Task: estimate the PBE result for GeSi2O6 (C222).
Answer: calculated smallest direct gap 4.518 eV